HSE06 hybrid DFT run on Be4IrIn (F-43m), on the lattice of Be4IrAl finished: theoretical smallest direct gap = 1.563 eV
SevenNet-l3i5 (machine-learned potential) run on Ti4MoCu3 (P4/mmm) finished: bulk modulus = 127 GPa
rVV10 run on Cu2MoBr6 (copper molybdenum bromide) (R-3) (remark: doubtful) finished: volume = 25 Å³ per atom
vdW-DF2 run on CaNi2InZn2 intermetallic (P-3m1) finished: theoretical band gap = 0.0 eV